First-principles data

Calculations on chalcopyrite-type LiPN2(1 0 1) surface with r2SCAN+rVV10 (remark: may be polar) yield a specific surface energy of 2.60 J m-2.

Calculations on Lu1 Mn1 O6 Sm2 (space group P21/c, no. 14) with r2SCAN+U (remark: 4f moments left out) yield a net magnetization of 0.00 Bohr magnetons per atom.

With HSE06, we obtain for Ca1 Mg1 Se2 (space group R-3m, no. 166) a calculated minimum direct energy gap of 3.61 eV and a calculated band gap including spin-orbit coupling of 3.25 eV.

Calculations on GeAsS3F (space group C2/m) with r2SCAN+rVV10 yield a mass per unit volume of 3.21 g/cm^3, a ΔE vs. competing phases of 36 meV atom⁻¹ and a cohesive energy of 3.60 eV/atom.